DFT results

Task: estimate the r²SCAN result for the (110) surface of chalcopyrite MgSnAs2 (I-42d) (remark: on (110), with the saddle 0.38 eV below the gas).
Answer: r2SCAN activation energy for H2O dissociation from the gas phase 0.00 eV

Task: estimate the r²SCAN result for the (100) surface of FeCo5Ge2 (P4/mmm) (remark: on the FeCo2Ge side of (100), O next to Fe, H to Co and Fe).
Answer: r2SCAN activation energy for H2O dissociation from the gas phase 0.19 eV, activation barrier Ea for H2O(ads) dissociation calculated with the r2SCAN functional 0.66 eV and DFT-r2SCAN transition-state energy for bond cleavage in H2O 0.19 eV

Q: What does r²SCAN give for a (110)-oriented half-Heusler CuMgSb surface (remark: on (110), with the saddle 0.24 eV below the gas)?
A: The r2SCAN activation energy for H2O dissociation from the gas phase is 0.00 eV.

Task: estimate the r²SCAN result for the (001) surface of TaW2Pt (P4/nmm) (remark: on (001), next to Pt).
Answer: r2SCAN activation energy for H2O dissociation from the gas phase 0.18 eV, activation barrier Ea for H2O(ads) dissociation calculated with the r2SCAN functional 0.75 eV, DFT-r2SCAN transition-state energy for bond cleavage in H2O 0.18 eV and energy of dissociatively adsorbed H2O with adjacent fragments, using the r²SCAN functional -0.61 eV

Task: estimate the r²SCAN result for a (001) slab of monoclinic Ni2Ge (nickel germanide) (P2_1/m) (remark: on (001), next to Ni).
Answer: r2SCAN activation energy for H2O dissociation from the gas phase 0.93 eV, activation barrier Ea for H2O(ads) dissociation calculated with the r2SCAN functional 1.41 eV, DFT-r2SCAN transition-state energy for bond cleavage in H2O 0.93 eV and energy of dissociatively adsorbed H2O with adjacent fragments, using the r²SCAN functional 0.66 eV

Task: estimate the r²SCAN result for a (100) slab of tetragonal TaW3Si8 (tantalum tungsten silicide) (P4/mmm) (remark: on the TaWSi4 side of (100), with the saddle 0.30 eV below the gas).
Answer: r2SCAN activation energy for H2O dissociation from the gas phase 0.00 eV

Q: What does r²SCAN give for a (100) slab of cubic Nb6AgBi intermetallic (Pm-3) (remark: on the Nb side of (100), with the saddle 0.63 eV below the gas)?
A: The r2SCAN activation energy for H2O dissociation from the gas phase is 0.00 eV.

Task: estimate the r²SCAN result for a (0001)-oriented trigonal Sn2Ti6Hf3C6Sb4 surface (P-31m) (remark: on (0001), O next to Sn, H to Sb).
Answer: r2SCAN activation energy for H2O dissociation from the gas phase 1.52 eV, activation barrier Ea for H2O(ads) dissociation calculated with the r2SCAN functional 1.63 eV, DFT-r2SCAN transition-state energy for bond cleavage in H2O 1.52 eV and energy of dissociatively adsorbed H2O with adjacent fragments, using the r²SCAN functional 1.20 eV

Q: What does r²SCAN give for a (111) slab of cubic Y2Ni7Pt48Zn7 intermetallic (Fm-3m) (remark: on the YPt12Zn3 side of (111), with the saddle 0.57 eV below the gas)?
A: The r2SCAN activation energy for H2O dissociation from the gas phase is 0.00 eV.

Q: What does r²SCAN give for a (110)-oriented Heusler Ni2LiGe surface (remark: on (110), O next to Li and Ni, H to Ni)?
A: The r2SCAN activation energy for H2O dissociation from the gas phase is 0.06 eV, the activation barrier Ea for H2O(ads) dissociation calculated with the r2SCAN functional is 0.69 eV, the DFT-r2SCAN transition-state energy for bond cleavage in H2O is 0.06 eV and the energy of dissociatively adsorbed H2O with adjacent fragments, using the r²SCAN functional is -0.59 eV.

Q: What does r²SCAN give for a (0001)-oriented rhombohedral Ti5Ge4N3 surface (R-3m) (remark: on the first side of (0001), next to Ge)?
A: The r2SCAN activation energy for H2O dissociation from the gas phase is 0.32 eV, the activation barrier Ea for H2O(ads) dissociation calculated with the r2SCAN functional is 0.43 eV, the DFT-r2SCAN transition-state energy for bond cleavage in H2O is 0.32 eV and the energy of dissociatively adsorbed H2O with adjacent fragments, using the r²SCAN functional is -0.63 eV.

Task: estimate the r²SCAN result for the (30-1) surface of Cu2GaS3 (Cc) (remark: on the second side of (30−1), with the saddle 0.24 eV below the gas).
Answer: r2SCAN activation energy for H2O dissociation from the gas phase 0.00 eV

Q: What does r²SCAN give for the (0001) surface of Ti8Ge3N6 (P-6m2) (remark: on (0001), next to Ge)?
A: The r2SCAN activation energy for H2O dissociation from the gas phase is 0.44 eV, the activation barrier Ea for H2O(ads) dissociation calculated with the r2SCAN functional is 0.56 eV, the DFT-r2SCAN transition-state energy for bond cleavage in H2O is 0.44 eV and the energy of dissociatively adsorbed H2O with adjacent fragments, using the r²SCAN functional is -0.48 eV.

Task: estimate the r²SCAN result for the (001) surface of HfNb4C5 (I4/mmm) (remark: on (001), O next to Nb, H to C and Nb).
Answer: r2SCAN activation energy for H2O dissociation from the gas phase 0.04 eV, activation barrier Ea for H2O(ads) dissociation calculated with the r2SCAN functional 0.69 eV and DFT-r2SCAN transition-state energy for bond cleavage in H2O 0.04 eV

Task: estimate the r²SCAN result for a (001) slab of tetragonal TiTa2Au intermetallic (P4/nmm) (remark: on (001), O next to Ti, H to Au).
Answer: r2SCAN activation energy for H2O dissociation from the gas phase 0.76 eV, activation barrier Ea for H2O(ads) dissociation calculated with the r2SCAN functional 1.06 eV and DFT-r2SCAN transition-state energy for bond cleavage in H2O 0.76 eV

Task: estimate the r²SCAN result for a (01-12)-oriented rhombohedral Ti2Se3S surface (R-3m) (remark: on the TiSeS side of (01−12), with the saddle 0.01 eV below the gas).
Answer: r2SCAN activation energy for H2O dissociation from the gas phase 0.00 eV

Q: What does r²SCAN give for a (112) slab of tetragonal FeNi6Al intermetallic (P4/mmm) (remark: on (112), O next to Al, H to Al and Ni)?
A: The r2SCAN activation energy for H2O dissociation from the gas phase is 0.17 eV, the activation barrier Ea for H2O(ads) dissociation calculated with the r2SCAN functional is 0.63 eV and the DFT-r2SCAN transition-state energy for bond cleavage in H2O is 0.17 eV.

Task: estimate the r²SCAN result for a (01-12) slab of rhombohedral NiPt intermetallic (R-3m) (remark: on (01−12), O next to Ni, H to Pt).
Answer: r2SCAN activation energy for H2O dissociation from the gas phase 0.35 eV, activation barrier Ea for H2O(ads) dissociation calculated with the r2SCAN functional 0.90 eV, DFT-r2SCAN transition-state energy for bond cleavage in H2O 0.35 eV and energy of dissociatively adsorbed H2O with adjacent fragments, using the r²SCAN functional -0.19 eV

Q: What does r²SCAN give for a (001)-oriented orthorhombic Ti2GeSi3 surface (Pmmn) (remark: on the Ti side of (001), with the saddle 0.09 eV below the gas)?
A: The r2SCAN activation energy for H2O dissociation from the gas phase is 0.00 eV.

Task: estimate the r²SCAN result for a (100) slab of cubic Ti7NbN8 (titanium niobium nitride) (Fm-3m) (remark: on the TiN side of (100), with the saddle 0.35 eV below the gas).
Answer: r2SCAN activation energy for H2O dissociation from the gas phase 0.00 eV

Task: estimate the r²SCAN result for the (001) surface of Nb3Co2Au3 (P2/m) (remark: on (001), next to Au).
Answer: r2SCAN activation energy for H2O dissociation from the gas phase 1.69 eV, activation barrier Ea for H2O(ads) dissociation calculated with the r2SCAN functional 1.93 eV, DFT-r2SCAN transition-state energy for bond cleavage in H2O 1.69 eV and energy of dissociatively adsorbed H2O with adjacent fragments, using the r²SCAN functional 1.41 eV

Q: What does r²SCAN give for a (001) slab of tetragonal Nb3Au intermetallic (P4/nmm) (remark: on (001), next to Au)?
A: The r2SCAN activation energy for H2O dissociation from the gas phase is 0.97 eV, the activation barrier Ea for H2O(ads) dissociation calculated with the r2SCAN functional is 1.27 eV and the DFT-r2SCAN transition-state energy for bond cleavage in H2O is 0.97 eV.

Task: estimate the r²SCAN result for the (104) surface of Zr16N17 (P-1) (remark: on (104), with the saddle 0.86 eV below the gas).
Answer: r2SCAN activation energy for H2O dissociation from the gas phase 0.00 eV

Q: What does r²SCAN give for a (010) slab of orthorhombic VO (vanadium oxide) (Pmmn) (remark: on (010), next to V)?
A: The r2SCAN activation energy for H2O dissociation from the gas phase is 0.14 eV, the activation barrier Ea for H2O(ads) dissociation calculated with the r2SCAN functional is 0.89 eV, the DFT-r2SCAN transition-state energy for bond cleavage in H2O is 0.14 eV and the energy of dissociatively adsorbed H2O with adjacent fragments, using the r²SCAN functional is -1.28 eV.